Simulation summary

HSE predicts that a sheet of TiSnSe4 (remark: doubtful: this k-mesh is coarse for a metal) has a work function of 5.75 eV. SevenNet-0 (machine-learned potential) gives orthorhombic titanium tin oxide (TiSnO4) (Cmmm) an enthalpy of formation of -2.37 eV atom⁻¹. PET-OMAD-S (machine-learned potential) predicts that TaNbAsP (Imm2) (-3.6% biaxial strain in the (010) plane, other dimensions held) has an E_strain of 55.58 meV atom⁻¹ and an average in-plane stress (tensile positive) of -16.55 GPa. GGA-PBEsol gives CdAg6Cl8 (Fm-3m) an electron band mass of 0.27 m₀. GGA-PBE gives rhombohedral lithium iron nickel oxide (Li4Fe3NiO8) (R-3m) (biaxially strained by -3.6% in the (0001) plane) an electronic density of states near the Fermi level (within about 0.4 eV) of 0.568 states/eV per atom, a spin polarization ratio near the Fermi energy of -60.48 % and a largest atomic spin magnetic moment of 1.280 μB. PET-OMat-S (machine-learned potential) gives a 2D slab of molybdenum telluride (MoTe2) (biaxial in-plane strain ε = +4%) (remark: without LO-TO splitting) a highest phonon wavenumber at q = 0 (without LO–TO splitting) of 277 cm⁻¹. WC gives orthorhombic Ba2InS5Sb (Cmc21) (at the lattice parameters of Ba2InSbSe5) a calculated band gap of 0.98 eV. LDA predicts that trigonal Al2Ge2S5 (P-3m1) (remark: without LO-TO splitting) has a highest phonon wavenumber at q = 0 (without LO–TO splitting) of 425 cm⁻¹. PET-OMat-S+D3(BJ) (machine-learned potential) predicts that hexagonal Ga2SeTe (P-6m2) (biaxially strained by -1% in the (0001) plane) has an E_strain of 1.652 meV atom⁻¹ and an average in-plane stress (tensile positive) of -0.973 GPa. WC gives orthorhombic lithium iron fluoride (LiFeF4) (Cmmm) (remark: not the ground state) a net spin moment of 0.83 μB/atom. r²SCAN predicts that hexagonal tantalum niobium phosphide (TaNb2P3) (P-6m2) (remark: doubtful) has an electronic density of states near the Fermi level (within about 0.2 eV) of 0.179 states/eV per atom. GFN1-xTB (tight binding) gives HfGeSi4N8 (I-4) (+1% uniaxial strain along [001]) (remark: doubtful) a hole conductivity effective mass (directional harmonic mean) of 6.420 m₀. GGA-PBE predicts that orthorhombic intermetallic Ti2IrCo5 (Amm2) has an electronic density of states near the Fermi level (within about 0.2 eV) of 1.290 states/eV per atom. GGA-PBEsol predicts that pyrochlore Lu2O7Ti2 (biaxially strained by -3% in the (001) plane) has a cell volume per atom of 10.6 Å³/atom. MACE-MPA-0 (machine-learned potential) predicts that HfSnS4 (Cmmm) (+0.75% biaxial strain in the (001) plane) has a cell volume per atom of 23.2 Å³/atom. LDA gives monoclinic Cs4P2S5 (Cm) a calculated band gap of 1.93 eV.